First-principles data

r²SCAN+rVV10 predicts that a surface Al atom (bonded to 7 Al, and to 2 O of the adsorbate; 0.1 Å above the adsorbate-free surface's top heavy atom; one of 2 alike) beside reacted O3 (split into 3 × O (on Al)) on clean Al(111) surface (areal coverage of 0.91 per square nanometer) (remark: other products may be lower) has a min. Al-Al bond distance of 2.75 Å, a maximum Al–Al bond length of 2.99 Å and an Al–O(ads) bond length of 1.82 Å.